First-principles data

DFT-PBEsol run on Cs2IrCl4IBr in I4mm, No. 107 finished: magnetic moment = 0.10 Bohr magnetons per atom